DFT results

crystal & system & functional & remark & quadrupole coupling C_Q of ¹⁷O [MHz] \\
\hline
amorphous InGaZnO4 & O atom (bonded to 2 Ga and 1 Zn; 3.17 Å from the defect) at interstitial H (charge -1; as a hydroxyl; nearest metals Zn at 2.4 Å, Ga at 2.5 Å, Ga at 2.7 Å, Zn at 2.9 Å and Zn at 2.9 Å) & LAK on r2SCAN geometries & such values missed their lab check; a learned potential made the glass; it may ionize in a larger cell; metals trap two of the electrons, and in HSE06 such forms are almost never as stable as charge +1 & -3.89 \\